Computed values

- monoclinic Zr3PdPt3As4 in Cm, No. 8: HSE06 mixing energy relative to Zr3Pt4As4 and Zr3Pd4As4 in the I-42m structure -0.841 meV/atom